1. (30$\bar{3}$1)[1$\bar{2}$10] STGB in hcp Hf: DFT (PBEsol) (remark: not checked against measurements) work of separation 3.50 J/m²
2. fcc Cu(111) junction with an B areal density of 12 × 10¹⁸ m⁻² between the two Cu leads, sequence from the lowest layer up, close-packed rows parallel, top and bottom leads aligned: RPBE (remark: the same calculation in r2SCAN missed its lab check; an idealized interface; a lower structure may exist) work of separation (at the weakest cut) 1.69 J/m²